First-principles data

## cubic Cs2NaNpF6 in Fm-3m
r²SCAN+U results
mean net atomic charge of Cs from Bader analysis: 0.91 e
mean net atomic charge of Na from Bader analysis: 0.91 e
mean net atomic charge of Np from Bader analysis: 2.28 e
mean net atomic charge of F from Bader analysis: -0.84 e

## orthorhombic Co2RhIr2 in Cmmm
DFT (r2SCAN) results
mean net atomic charge of Co from Bader analysis: 0.40 e
mean net atomic charge of Rh from Bader analysis: 0.00 e
mean net atomic charge of Ir from Bader analysis: -0.40 e

## trigonal VFeRu in P-3m1
DFT (r2SCAN) results
mean net atomic charge of V from Bader analysis: 1.05 e
mean net atomic charge of Fe from Bader analysis: 0.07 e
mean net atomic charge of Ru from Bader analysis: -1.12 e

## trigonal Zn3In2S6 in P3m1
r²SCAN+rVV10 results
mean net atomic charge of Zn from Bader analysis: 0.96 e
mean net atomic charge of In from Bader analysis: 1.37 e
mean net atomic charge of S from Bader analysis: -0.94 e

## trigonal K3CmSb2O6 in P-3m1
DFT (r2SCAN) results
mean net atomic charge of K from Bader analysis: 0.84 e
⟨q_Bader⟩(Cm): 2.16 e
mean net atomic charge of Sb from Bader analysis: 1.72 e
mean net atomic charge of O from Bader analysis: -1.35 e

## orthorhombic Cr2ZrTaO8 in Cmmm
r²SCAN+U results
mean net atomic charge of Cr from Bader analysis: 2.01 e
mean net atomic charge of Zr from Bader analysis: 2.70 e
mean net atomic charge of Ta from Bader analysis: 3.03 e
mean net atomic charge of O from Bader analysis: -1.22 e

## orthorhombic Y3Pd in Pnma
DFT (r2SCAN) results
mean net atomic charge of Y from Bader analysis: 0.93 e
mean net atomic charge of Pd from Bader analysis: -2.78 e

## Sr4PdBi2Sb2 in C2/m
r²SCAN+rVV10 results
mean net atomic charge of Sr from Bader analysis: 1.38 e
mean net atomic charge of Pd from Bader analysis: -0.95 e
mean net atomic charge of Bi from Bader analysis: -0.86 e
mean net atomic charge of Sb from Bader analysis: -1.42 e

## monoclinic P4ON6 in Pc
DFT (r2SCAN) results
mean net atomic charge of P from Bader analysis: 3.72 e
mean net atomic charge of O from Bader analysis: -1.62 e
mean net atomic charge of N from Bader analysis: -2.21 e

## Ca2Ag3Al4Sn in P-4m2
DFT (r2SCAN) results
mean net atomic charge of Ca from Bader analysis: 1.41 e
mean net atomic charge of Ag from Bader analysis: -1.74 e
mean net atomic charge of Al from Bader analysis: 0.89 e
mean net atomic charge of Sn from Bader analysis: -1.14 e

## orthorhombic RbBeVO4 in Pna21
DFT (r2SCAN) results
mean net atomic charge of Rb from Bader analysis: 0.89 e
mean net atomic charge of Be from Bader analysis: 1.77 e
mean net atomic charge of V from Bader analysis: 2.28 e
mean net atomic charge of O from Bader analysis: -1.23 e

## Pd4Pt4Ag in I4/mmm
DFT (r2SCAN) results
mean net atomic charge of Pd from Bader analysis: 0.07 e
mean net atomic charge of Pt from Bader analysis: -0.13 e
mean net atomic charge of Ag from Bader analysis: 0.22 e